Calculated properties

Formula; Symmetry; Case; Theory; Remark; Result
amorphous InGaZnO4; -; "Ga atom (bonded to 4 O; to 5 O without the defect; 2.26 Å from the defect) at an O vacancy (charge +2; the missing O was bonded to 2 Ga and 1 Zn; nearest metals Zn at 1.6 Å, Ga at 2.3 Å, Ga at 2.3 Å, Ga at 2.6 Å and Ga at 3.2 Å)"; r²SCAN; "such values missed their lab check; a learned potential made the glass"; "quadrupole coupling C_Q of ⁷¹Ga 24.5 MHz; field-gradient asymmetry η 0.79"
Ti3SiC2; P63/mmc; -; r2SCAN with spin–orbit coupling; not checked against measurements; "Fermi surface area summed over both spins 19.9 Å⁻²; mean Fermi velocity 5.66 ×10⁵ m/s; density of states at the Fermi level 0.358 states/(eV atom)"
isolated Zn⁰–Te⁰ atom pair; -; state: lowest found, energy reference: free atoms; scalar-relativistic MP2; not checked against measurements; "interaction energy (1.3 Å apart) 40.43 eV; interaction energy (1.4 Å apart) 25.58 eV; interaction energy (1.5 Å apart) 15.97 eV; interaction energy (1.6 Å apart) 9.664 eV; interaction energy (1.8 Å apart) 2.803 eV; interaction energy (2 Å apart) 0.000 eV"
P2O5-SiO2 glass with an atomic ratio Si:P of 8:1 (model composition Si32P4O74); -; reaction P-O + HF → P-F + H-O of one molecule with one P-O bond, precursor complex for attack on P bonded to 4 O at one representative 1.57 Å bond, leaving O bonded to 1 P and 1 Si, 132° bond angle at that O; r2SCAN+rVV10; the glass is a bond-switching model; "distance from the attacked P to the leaving O 1.55 Å; distance from the attacked P to the molecule's F 3.06 Å; distance from the molecule's F to the transferred H 0.99 Å; distance from the leaving O to the transferred H 3.18 Å"
splitting of Mo(CH2CHCH2)(CO)* into co-products Mo(CH2CHCH2)* and CO* on the (110) face of molybdenum; -; -; harmonic transition-state theory on optB88-vdW//rev-vdW-DF2; the same calculation in rev-vdW-DF2 missed its lab check on barriers; "log10 of the forward rate constant in s⁻¹ (200 °C) 3.2; log10 of the forward rate constant in s⁻¹ (300 °C) 5.0; log10 of the forward rate constant in s⁻¹ (400 °C) 6.3; log10 of the backward rate constant in s⁻¹ (300 °C, per site at unit coverages) 9.4"
Er-substituted polar orthorhombic Hf0.5Zr0.5O2 with Er on 18.8% of cation sites and 4.69% of the O sites vacant to compensate it; -; no applied stress, random alloy modelled by one Hf13Zr13Er6O61 SQS, single-domain, axis convention: 1 the longest axis, 3 parallel to P on the fluorite-referenced branch; LDA; "not checked against measurements; the polar phase is strongly distorted; a more distorted form of the stress-free polar phase is lower; functionals disagree widely"; "piezoelectric constant d33 -1.4 pm/V; piezoelectric constant d33,f of a clamped film (along c) 0.62 pm/V"
splitting of CF3C(O)CC(CF3)O* into co-products CC(CF3)O* and CF3CO* on the (111) face of rhodium; -; -; optB88-vdW//rev-vdW-DF2; not checked against measurements; reaction energy (each species adsorbed separately) -0.15 eV
gaseous Sc(MeCp)3; -; -; PBE0-D3(BJ); -; "shortest Sc-C distance (centre to ligand) 2.496 Å; longest Sc-C distance (centre to ligand) 2.647 Å; intrinsic atomic orbital charge on the central Sc 1.32 e; Bader charge on the central Sc 1.82 e"
second reaction intermediate (IM2) in the aqueous-phase In–P scission of the InP model cluster In(OH)2(H2O)-PH2 by H2SO4; -; "3 further explicit waters, etchant at 1 mol/L, its parts already together, a path on which the metal first binds the new group; at this point: with the bond whole and a new group other than water on the metal"; B3LYP-D4/C-PCM; -; In-P distance (bond to the leaving group) 2.646 Å
gaseous Zn(OH)⁺; -; singlet, cation of: hydroxozinc; ωB97X-D3(BJ); -; zero-point energy 0.334 eV
gaseous CMe4; -; name: neopentane; r2SCAN-D4//ωB97X-D3(BJ); this method's mean absolute error is over its lab check's limit; vertical ionization energy 10.67 eV
dissociative (e,2e) reaction of gas-phase PdCl yielding Pd⁺ and atomic Cl; -; -; r2SCAN-D4//ωB97X-D3(BJ); "not checked against measurements; includes a large, rough spin-orbit shift"; thermochemical threshold energy at 0 K 11.55 eV
an isolated pair of neutral Ni and Hg atoms; -; lowest electronic state found, spin-unrestricted; scalar-relativistic r2SCAN; -; "net number of unpaired spins (0.35 Å apart) 2; net number of unpaired spins (0.4 Å apart) 2; net number of unpaired spins (0.45 Å apart) 0.00; net number of unpaired spins (0.5 Å apart) 0.00; net number of unpaired spins (0.6 Å apart) 0.00; net number of unpaired spins (0.7 Å apart) 0.00"
bulk Y2O3; Ia-3; etch reaction 1/2 Y2O3(s) + 3 Hacac(g) → Y(acac)3(g) + 1.5 H2O(g); rev-vdW-DF2//r2SCAN+rVV10; only r2SCAN+rVV10 has a lab check's verdict; overall reaction energy per atom removed -0.22 eV
monoclinic ZrO2; P21/c; B migration by the interstitial mechanism, path: the lowest for long-range travel along one line, charge +3; r²SCAN; "a rival form or path lies close; not checked against measurements"; "migration volume (positive if pressure raises the barrier) -8.1 Å³; slope of the migration barrier with tensile biaxial strain in the (001) plane -107 meV/%; slope of the migration barrier with tensile strain under uniaxial stress along [100] 56 meV/%"
clean TiN(100) vs. amorphous Si3N4 (4.3 NH2/nm², 4.3 NH/nm²); -; "initial uptake of tricarbonyl(trimethylenemethane)ruthenium after the inhibitor benzenethiol (100 Pa; a full layer wherever it stays), p_precursor = 10 Pa"; transition-state theory on optB88-vdW//r2SCAN+rVV10 (no better than guessing on published processes); "r2SCAN+rVV10 missed its lab check on sticking probabilities; first steps on ideal surfaces, not a film's selectivity; one patch of a glass that a learned potential made; the limits are for a further step that takes 1 s or no time; the slab has a lower form; this approach missed its lab check on selectivity; uptake on TiN(100) is rough"; "lower limit of log10 of the uptake rate on TiN(100) over that on Si3N4 (150 °C) -9.1; lower limit of log10 of the uptake rate on TiN(100) over that on Si3N4 (250 °C) -7.7; lower limit of log10 of the uptake rate on TiN(100) over that on Si3N4 (350 °C) 10.8; upper limit of log10 of the uptake rate on TiN(100) over that on Si3N4 (150 °C) -1.4; upper limit of log10 of the uptake rate on TiN(100) over that on Si3N4 (250 °C) -0.1; upper limit of log10 of the uptake rate on TiN(100) over that on Si3N4 (350 °C) 12.7"
niobium nitride (Nb4N3); I4/mmm, #139; cobalt impurity atoms dissolved, chemical potentials bounded by the elemental phases or spontaneous vacancy formation, competing compounds not considered; PBEsol on r2SCAN geometries; "the same calculation in r2SCAN missed its lab check; this route is in doubt"; "equilibrium activation energy of diffusion by Nb vacancies, from its most stable site (Nb-rich) 5.54 eV; equilibrium activation energy of diffusion by Nb vacancies, from its most stable site (N-rich) 2.95 eV"
aqueous C3H5N2⁺; -; "singlet, protonated at ring N ×2; ligand, in any protonation state: pyrazole"; ωB97M-V/SMD//B3LYP-D4 with 12 explicit outer waters; a structure keeps a stray imaginary mode; mean total intrinsic atomic orbital charge on the outer waters 0.21 e
gaseous Mo(CO)2(N2)⁺; -; quartet, cation of: dicarbonyl(dinitrogen)molybdenum; B2GP-PLYP-D3(BJ)//ωB97X-D3(BJ); a ground state's spin is unsure; electronic energy of the doublet relative to the quartet 0.03 eV
HfO2; Pca21; P on O's site, on the 4a site with 3 Hf + 1 O neighbours at a mean 2.21 Å; r2SCAN with HSE06 band edges; "a charge may not be stable; such peaks were too low in GaN; this method missed its lab check on levels"; emission peak if radiative (hole capture at charge -1) 2.34 eV
*SiHCH3 → *SiCH3 + *H on the Co/Si-terminated CoSi(100) facet; -; -; rev-vdW-DF2; "this method missed its lab check; the top lies below the separated reactants or products"; activation barrier from the adsorbed reactant 0.19 eV
anatase TiO2 co-doped with 1 Al and 1 Ta on Ti sites per 16 formula units; -; lowest arrangement found, stress-free, space group Pmm2, the ideal anatase cell's axes a ≤ b, single domain at 0 K and fixed strain; LDA; the same calculation in r2SCAN+rVV10 missed its lab check; "permittivity between fields of ±1 MV/cm (along b) 46.2; polarization induced by 1 MV/cm (along b) 4.00 μC/cm²; energy density stored at 1 MV/cm (along b) 1.99 J/cm³"
Si-terminated C40 NbSi2(10-10) with a flat, clean surface; -; cut with its top layer 0.66 Å above the next (Si) layer, termination variant 1, primitive surface cell; r2SCAN + Boltzmann transport; this method missed its lab check on pure metals; "diffuseness 1 - p of electron scattering (share of drift momentum lost, 0 if specular) 0.316; added resistivity times thickness per surface of a thick film (averaged over current directions) 10.24 μΩ cm nm; added resistivity times thickness per surface of a thick film (current along [1-210]) 9.94 μΩ cm nm; added resistivity times thickness per surface of a thick film (current along [0001]) 10.50 μΩ cm nm; diffuseness 1 - p of electron scattering (share of drift momentum lost, 0 if specular) (before relaxation) 0.292; added resistivity times thickness per surface of a thick film (if it were fully diffuse) 32.40 μΩ cm nm"
hafnium nitride (HfN); Fm-3m, #225; vacancy-mediated W diffusion, substituting for Hf, as a complex with a vacant Hf site; RPBE on r2SCAN geometries; not checked against measurements; solute-vacancy binding energy (positive if they attract) 0.18 eV
hydrogenated amorphous silicon-carbon alloy (a-SiC:H) with 42 at.% H (model composition Si40C44H60); -; one Xe atom, static geometry at the minimum-energy site of one simulation cell, centre 2.22 Å from the closest atom of the guest-free glass, closest contact Xe···H = 2.44 Å; r2SCAN+rVV10; the glass is a bond-switching model; "Bader charge of Xe 0.05 e; largest displacement of an atom of the glass 0.35 Å; strain energy of the glass 0.23 eV"
unimolecular decomposition of TiClI(g) to TiI(g) and Cl(g); -; -; PBE0-D3(BJ)//ωB97X-D3(BJ); not checked against measurements; bond dissociation energy at 0 K 4.93 eV
wurtzite AlN with Si on 6.25% of the cation sites and compensating vacancies on 2.08% of the cation sites; -; stress-free, one quasi-random Al44Si3N48 cell, lowest unconstrained path found for polarization reversal in 48 formula units; HSE06 on r2SCAN+rVV10 geometries; not checked against measurements; switching barrier 67.5 meV per formula unit
rock-salt MgO supercell with 1 of its 16 Mg atoms replaced by Be; -; (001) epilayer, -2% equibiaxial strain, Cm symmetry, pseudocubic axes chosen so that a ≤ b; PBEsol; not checked against measurements; "lattice constant a 4.113 Å; lattice constant b 4.113 Å; lattice constant c 4.253 Å; volume per formula unit 17.98 Å³; largest deviation of a cell angle from 90° 0.2 degrees"
zinc-blende Si0.5Ge0.5; F-43m, #216; Ge self-interstitial, atomically ordered alloy, net magnetization 0 μB/cell (q = +2), 1 μB/cell (q = +1); r²SCAN; "one charge is never the lowest (negative U); this method missed its lab check"; "transition level above valence band (+2/+1) 0.54 eV; transition level below conduction band (+2/+1) 0.23 eV"
Y5Si3C; P63/mcm, #193; r2SCAN-optimized geometry; LAK + Boltzmann transport with a constant mean free path; "the same calculation in r2SCAN missed its lab check; so anisotropic that a polycrystal's value can lie far from the mean"; "ordinary weak-field Hall coefficient at 295 K (negative if electron-like) (field along a) 10.6 ×10⁻¹⁰ m³/C; ordinary weak-field Hall coefficient at 295 K (negative if electron-like) (field along c) -34.2 ×10⁻¹⁰ m³/C; ordinary weak-field Hall coefficient at 295 K (negative if electron-like) (averaged over directions) -4.33 ×10⁻¹⁰ m³/C"
clean (110)-oriented GaAs surface; -; "O atom (bonded to C, and to Ga of the surface; accepting an H bond from O) of intact adsorbed acetylacetone (enol), areal coverage of 0.74 per square nanometer"; r2SCAN on r2SCAN+rVV10 geometries; -; Bader charge of O (ground state) -1.24 e
the aqueous cleavage of the Al-O bond of Al(OH)F(H2O)-OAl(OH)2(H2O) (a cluster model of Al2O3) by acid hydrolysis with H3O⁺; -; 3 further explicit waters, etchant at 1 mol/L, hydrolysis; LC-ωPBE-D3(BJ)/SMD//B3LYP-D4; "this method missed its lab check; includes the metal's uptake of water; the metal may hold too few waters; forms with a further bridge, which can be much lower, were left out"; "Gibbs energy of the reactant complex relative to the separated reactants (25 °C) -54.9 kJ/mol; Gibbs energy of the transition state relative to the separated reactants (Al-O breaks, 25 °C) 6.1 kJ/mol; Gibbs energy of the product complex relative to the separated reactants (25 °C) -8.4 kJ/mol"